Formula & Symmetry & Method & Result \\
\hline
MgZn$_2$Se$_3$ & Cc & r²SCAN & maximum phonon frequency 316 cm^-1; highest zone-center longitudinal optical phonon frequency 316 cm^-1; DOS-weighted average phonon frequency ω$_{av}$ 166 cm^-1; Debye temperature from the mean phonon frequency 319 K; maximum phonon gap 52 cm^-1; vibrational energy at 0 K 30.9 meV per atom \\
Mg3Ti9O20 & P1 & r²SCAN+U & net magnetization 0.03 Bohr magnetons per atom \\
ZnAl$_2$GeN$_4$ & I$\bar{4}$2m & r²SCAN & electron-phonon contribution to the band gap temperature coefficient at room temperature (fixed lattice) -0.37 meV/K; zero-point vibrational correction to the bandgap without lattice expansion -282 meV; phonon-induced band gap shift at room temperature (fixed lattice, including zero-point motion) -338 meV \\
NbO$_2$ & P2$_1$/c & r²SCAN & square root of the per-axis mean-square displacement (MSD) of Nb at 298 K 0.057 Å; square root of the per-axis mean-square displacement (MSD) of O at 298 K 0.078 Å \\